Simulation summary

rev-vdW-DF2 gives InGaS₂ in No. 156 (remark: without LO-TO splitting) a top zone-centre optical mode of 319 cm-1. DFT (LDA) predicts that Ga2BPAs2 in Imm2 (+1% biaxial strain in the (001) plane) has an average volume per atom of 18 Å3/atom.